{"compound": "monoclinic FeNiO2", "space_group": "C2/m", "system": "+2% biaxial strain in the (100) plane", "method": "PBEsol", "magnetic moment per atom [μ_B/atom]": 0.00}